Formula; Space group; Theory; Minimum direct gap minus fundamental gap from HSE06 with spin-orbit coupling [eV]; Spin–orbit lowering of the HSE06 gap E_g [eV]
monoclinic Hg2CdS3; No. 9; HSE06 with spin-orbit coupling; 0.00; 0.01
orthorhombic GeTe; No. 62; HSE06 with spin-orbit coupling; 0.29; 0.06
tetragonal AgAlTe2; No. 122; HSE06 with spin-orbit coupling; 0.00; 0.21
CdZnTeS; R3m; HSE06 with spin-orbit coupling; 0.00; 0.28
orthorhombic CdBeS2; No. 33; HSE06 with spin-orbit coupling; 0.00; 0.02
rhombohedral Th3N4; No. 166; HSE06 with spin-orbit coupling; 0.50; 0.11
defect chalcopyrite HgIn2Se4; -; HSE06 with spin-orbit coupling; 0.00; 0.14
Ge2TeS; P21/m; HSE06 with spin-orbit coupling; 0.26; 0.02